First-principles data

PW6B95-D3(BJ)//ωB97X-D3(BJ) gives the gas-phase ligand exchange RuOF4 + CH3CH(CH3)OH → RuO(CH3CH(CH3)O)F3 + HF (remark: the same calculation in ωB97M-V missed its lab check on activation energies) an enthalpy barrier at 298 K with respect to the free reactants on the singlet potential energy surface of -14.6 kJ mol⁻¹.
r2SCAN-D4//ωB97X-D3(BJ) gives the gas-phase ligand exchange HfHCl3 + SiH4 → HfH2Cl2 + SiH3Cl (remark: not checked against measurements; the saddle lies below the separated products) an enthalpy barrier at 298 K with respect to the free reactants on the singlet potential energy surface of 96.3 kJ mol⁻¹.
ωB97M-V//ωB97X-D3(BJ) predicts that the abstraction reaction Nb(CH3)3Cl2 + H → Nb(CH2)(CH3)2Cl2 + H2 in the gas phase (remark: this method missed its lab check on activation energies) has an enthalpic barrier at 298 K from infinitely separated reactants along the doublet reaction path of 25.6 kJ mol⁻¹.
r2SCAN-D4//ωB97X-D3(BJ) predicts that the gas-phase reaction SiI2(CH3)(N(CH3)2) + HI → SiI3N(CH3)2 + CH4 (remark: the same calculation in ωB97M-V missed its lab check on activation energies) has an enthalpy barrier at 298 K with respect to the free reactants on the singlet potential energy surface of 175.1 kJ mol⁻¹.
ωB97M-V//ωB97X-D3(BJ) predicts that the gas-phase protolysis Pt(CH3)CpF2 + HF → PtCpF3 + CH4 (remark: this method missed its lab check on activation energies) has an enthalpy barrier at 298 K with respect to the free reactants on the singlet potential energy surface of 212.9 kJ mol⁻¹.
r2SCAN-D4//ωB97X-D3(BJ) gives the homogeneous gas-phase protolytic reaction between NbCl2F3 and HCl producing NbCl3F2 and HF (remark: the same calculation in ωB97M-V missed its lab check on activation energies; the saddle lies below the separated products) an enthalpy barrier at 298 K with respect to the free reactants on the singlet potential energy surface of 12.0 kJ mol⁻¹.
PBE0-D3(BJ)//ωB97X-D3(BJ) gives the gas-phase abstraction Rh(MeCp)(chd) + F → Rh(cyclo[C(CH2)CHCHCHCH])(chd) + HF (chd: 1,3-cyclohexadiene) (remark: the same calculation in ωB97M-V missed its lab check on activation energies) an enthalpic barrier at 298 K from infinitely separated reactants along the doublet reaction path of -158.8 kJ mol⁻¹.
ωB97M-V//ωB97X-D3(BJ) predicts that the gas-phase ligand exchange Ir(cod)Cp + Al(CH3)3 → Ir(CH3)(cod) + Al(CH3)2Cp (cod: 1,5-cyclooctadiene) (remark: not checked against measurements; the saddle lies below the separated products; part of the path wasn't followed, so the barrier may be higher) has an enthalpy barrier at 298 K with respect to the free reactants on the singlet potential energy surface of 44.7 kJ mol⁻¹.
PBE0-D3(BJ)//ωB97X-D3(BJ) predicts that the homogeneous gas-phase silylation step MoF5 + SiH2Cl2 → Mo(SiHCl2)F4 + HF (remark: not checked against measurements) has an enthalpic barrier at 298 K from infinitely separated reactants along the doublet reaction path of 132.5 kJ mol⁻¹.
r2SCAN-D4//ωB97X-D3(BJ) gives the vapor-phase conversion of SiHCl3 and GeH3 into SiHCl2 and GeH3Cl by an abstraction mechanism (remark: the same calculation in ωB97M-V missed its lab check on activation energies) an enthalpic barrier at 298 K from infinitely separated reactants along the doublet reaction path of 67.8 kJ mol⁻¹.
ωB97M-V//ωB97X-D3(BJ) gives the gas-phase protolysis WO2(CH3O)Cl + CH3OH → WO2(CH3O)2 + HCl (remark: this method missed its lab check on activation energies) an enthalpy barrier at 298 K with respect to the free reactants on the singlet potential energy surface of 17.6 kJ mol⁻¹.
r2SCAN-D4//ωB97X-D3(BJ) gives the homogeneous gas-phase protolytic reaction between Ti(OH)I3 and H2O producing Ti(OH)2I2 and HI (remark: the same calculation in ωB97M-V missed its lab check on activation energies; a structure keeps a stray imaginary mode) an enthalpy barrier at 298 K with respect to the free reactants on the singlet potential energy surface of 17.9 kJ mol⁻¹.
ωB97M-V//ωB97X-D3(BJ) gives the gas-phase addition reaction between W((CH3)3CN)2(N(CH3)2)2 and NH3 that gives W((CH3)3CNH)((CH3)3CN)(N(CH3)2)2(NH2) (remark: not checked against measurements) an enthalpy barrier at 298 K with respect to the free reactants on the singlet potential energy surface of 81.5 kJ mol⁻¹.
PBE0-D3(BJ)//ωB97X-D3(BJ) gives the homogeneous gas-phase protolytic reaction between BCl2OH and H2O producing BCl(OH)2 and HCl (remark: the same calculation in ωB97M-V missed its lab check on activation energies) an enthalpy barrier at 298 K with respect to the free reactants on the singlet potential energy surface of 34.3 kJ mol⁻¹.
PBE0-D3(BJ)//ωB97X-D3(BJ) gives the gas-phase oxidative addition NbCp(CO)3 + CH4 → NbH(CH3)Cp(CO)3 (remark: the same calculation in ωB97M-V missed its lab check on activation energies; part of the path wasn't followed, so the barrier may be higher) an enthalpy barrier at 298 K with respect to the free reactants on the singlet potential energy surface of 50.7 kJ mol⁻¹.
PBE0-D3(BJ)//ωB97X-D3(BJ) gives the gas-phase reaction CoCp2 + SiCl(OSiH3)3 → CoCpCl + Si(OSiH3)3(cyclo[CHCHCHCHCH]) (second reactant: a molecular model of a chloride; surface modeled: silica) (remark: not checked against measurements) a transition-state enthalpy relative to the free reactants at 298 K for the quartet pathway of 111.5 kJ mol⁻¹.